Calculated properties

DFT (PBEsol) gives the (0001) surface plane of alpha-elemental bismuth (3.9 Å film) an electron affinity of 4.2 eV.